Computed values

| Compound | Symmetry | Functional | Plasma frequency [eV] | Rms Fermi velocity [×10⁵ m/s] | Resistivity times mean free path [×10⁻¹⁶ Ω m²] | Lowest plasma frequency [eV] | Highest plasma frequency [eV] | Resistivity times mean free path along best axis [×10⁻¹⁶ Ω m²] |
|---|---|---|---|---|---|---|---|---|
| HfSc$_2$As$_3$ | I4/mmm, tetragonal | DFT-r2SCAN | 4.41 | 7.72 | 19.8 | 4.37 | 4.43 | 19.6 |
| YRh2Ga3 | P6/mmm | DFT-r2SCAN | 4.40 | 4.65 | 13.8 | 3.56 | 5.74 | 9.00 |